* InTe2Se (space group P21/m): r2SCAN+rVV10 perceptual lightness L* 85, redness (a*) 2, colour coordinate b* 9, metric chroma C*ab 9
* Ag2AuSiSe4 (space group I-42m): r2SCAN+rVV10 modulus of elasticity in shear 12.0 GPa, elastic modulus (E) 33.8 GPa, Poisson's ratio σ 0.41, volumetric mass density 6.43 g/cm³, bulk modulus (K) 61.7 GPa, universal anisotropy index A^U 1.1
* VSbSe4 (space group C2/m): r2SCAN+rVV10 mean atoms-in-molecules (AIM) charge on V 1.45 e, mean atoms-in-molecules (AIM) charge on Sb 1.21 e, mean atoms-in-molecules (AIM) charge on Se -0.66 e
* Na2In2GeS6 (space group Cc): r2SCAN+rVV10 compression modulus 25 GPa
* ScHf2Si2 (space group P4/mbm): r²SCAN compression modulus 132 GPa
* SrCo2Si (space group P63/mmc): r2SCAN + spin-orbit coupling magnetocrystalline anisotropy coefficient -0.82 MJ/m³, MAE -0.20 meV per magnetic atom
* K3Ce2NpSe6 (space group C2/m): r2SCAN+rVV10 Ce magnetic moment 1.03 Bohr magnetons, Np magnetic moment 3.71 Bohr magnetons
* RbNa2NbBr8 (space group P-1): r2SCAN+rVV10 formation energy from the elements -1.4 eV atom⁻¹